At the LDA level, a CuInP2S6-type monolayer of CuInP2S6 (at -2% biaxial strain, in a form with the mobile ion in the middle plane, moved towards the other metal, on the polar form's lattice) (remark: not checked against measurements) shows an energy relative to the polar form of 166.15 meV per 10-atom cell.